DFT results

compound & space group & case & functional & remark & electron band mass [m_0] & experiment \\
\hline
Sn2GeSiN4 & #26 & - & revTPSS & - & 0.27 & - \\
CdS & #156 & +3% biaxial strain in the (0001) plane, other dimensions held & PBEsol & - & 0.10 & unstrained CdS (phase not stated): electron mass 0.21 m_e (weighted average over directions) \\
ordered Al0.25In0.75N & #8 & -2.25% biaxial strain in the (010) plane & r2SCAN & - & 0.12 & - \\
alpha-quartz SiO2 & - & +3% uniaxial strain along [0001], other dimensions held & PBE & - & 0.51 & SiO2 (amorphous): electron mass 0.5 m_e (film, tunnelling effective mass, thermally grown thin oxide, Fowler-Nordheim tunnelling) \\
Al2Mg3N4 & #15 & +1.2% uniaxial strain along [100] & PBE & - & 0.26 & - \\
TaAlPb2O6 & #123 & +1% biaxial strain in the (001) plane & PBEsol & - & 0.44 & - \\
HfGeSi2O8 & #12 & - & PBEsol & - & 0.40 & - \\
NbVTa2O10 & #38 & at 5 GPa & MS2 & doubtful & 1.38 & - \\
GeSiO4 & F-43m & - & PBE & - & 0.48 & - \\
Sn2Ge2SSe3 & #6 & +0.75% shear strain between [001] and [100] & rVV10 & - & 0.33 & - \\
ordered SnS1.5Se0.5 & #6 & - & r2SCAN+rVV10 & doubtful & 0.49 & - \\
MoW2S5Se & #8 & +2% uniaxial strain along [010] & PBE+D3(BJ) & doubtful & 0.61 & - \\
YNbO4 & P-4m2 & - & r2SCAN & doubtful & 0.69 & - \\
Ga3PAs2 & #156 & - & PBE & - & 0.04 & - \\
SnMgO3 & #99 & - & PBE+D3(BJ) & - & 0.21 & - \\
macedonite (TiPbO3) & - & +3% uniaxial strain along [001] & PBE & doubtful: it relaxed to a cell whose proportions differ from the given one's by over 8% & 1.00 & - \\